First-principles data

compound	space group	system	functional	shortest H-Ru distance [Å]
Ru	P63/mmc	Mn-H pair (Mn on Ru's site and interstitial H), 96-site supercell, 3.55 Å apart, sharing 2 host neighbours, H beside 6 Ru	DFT (r2SCAN)	1.92